F2 adsorbed on bare Pd(111), coverage 0.95 per nm², reacted: split into 2 × F (on Pd), 1 F-F bond opened by r2SCAN+rVV10 → shortest bond from adsorbate F to surface Pd 2.21 Å